bilayer of GaSe-type Ga2SSe (S-Ga-Ga-Se from the bottom) on H-MoTe2 midway between AbA BaaB and AbA CbbC stacking, stacking sequence read from the bottom up, capital letters denote anions, lattice-matched by strain; DFT (LDA) (remark: not checked against measurements); energy relative to AbA BaaB stacking 23.52 meV per unit cell; vdW gap d_vdW (atomic plane to atomic plane) 3.346 Å; potential step ΔV (upper minus lower vacuum) 216.6 mV